Simulation summary

γ-tantalum oxide nitride, point defect N_i | r²SCAN with HSE06 band edges (remark: further charges may be stable) | 0–0 transition energy for electron capture starting from charge state 0: 1.75 eV | E_rel (e⁻ capture at q = 0): 1.20 eV | mean phonon energy ħω for electron capture at q = 0: 53 meV | lower bound on the Huang–Rhys factor S for electron capture in charge state 0: 22.8 | classical barrier height Eb for radiationless electron capture at defect charge 0: 0.06 eV
KNbS2 (space group P63/mmc, no. 194), point defect Cl_S, in the growth that favours it most | r²SCAN with HSE06 band edges | midgap formation energy: 2.75 eV
As2Se2S (space group C2/m), Sm on As's site, site 4i at 0.29 0 0.87 | r²SCAN+rVV10 with HSE06 band edges (remark: further charges may be stable; 4f levels left out) | (0/2-) level relative to the valence band maximum: 0.81 eV | (0/2-) level's depth below the conduction band minimum: 0.30 eV
Ag2HgSnTe4(001) slab (space group I-42m, no. 121), outermost layer a half layer of Ag, subsurface 2 Te | r²SCAN+rVV10 | surface energy per unit area: 0.31 J m-2